Simulation summary

tetragonal Ca2Pt4GaSi3 (#115), neutral silicon vacancy (4-fold site), 40-atom cell, from the pure elements
functional: DFT (PBEsol)
defect formation energy: 1.7 eV